Calculated properties

| Crystal | Case | Method | Remark | Energy of reaction for ligand uptake [eV] |
|---|---|---|---|---|
| amorphous form of ZrF₄ | reaction Zr* + F* + HNMe2(g) → Zr(NMe2)* + HF(g) at a top Zr atom (originally bonded to 6 F), 1.39 nm² cell | r²SCAN+rVV10 | not checked against measurements; one site of one small amorphous model | 0.74 |